compound, space group, system, method, remark, surface energy [J m⁻²]
SrPb₂F₆(001) surface, "Immm, no. 71", film thickness 6.2 Å, rev-vdW-DF2, doubtful: it includes the strain energy of another functional's geometry, 0.40